DFT results

According to rev-vdW-DF2, GeBiGaTe4 in R3m, no. 160 (under biaxial strain of -1% in the (0001) plane) has a volume of 29 Å³/atom.